HSE06 predicts that cobalt(II) pyroarsenate (Co$_2$As$_2$O$_7$) (P-1) has a sizes of the largest moments within atomic spheres (Co) of 2.64 μB.
r2SCAN gives LaAgAuSi$_2$ (I-4m2) (remark: metallic, and in good metals electrons carry most of the heat) a bulk over shear modulus of 1.83, a longitudinal sound speed of 4.71 km/s, a transverse sound speed of 2.65 km/s, a mean sound speed of 2.95 km/s, a Debye temperature of 325 K and a minimum lattice thermal conductivity of 0.77 W/(m K).